At the DFT (r2SCAN) level, Ba3CaIr2O9 [#164] shows a TDDFT absorption depth at 30.4 nm of 17.0 nm, a TDDFT absorption depth at 58.4 nm of 5.0 nm, a TDDFT reflectance at 30.4 nm of 2.07 % and a TDDFT reflectance at 58.4 nm of 15.6 %.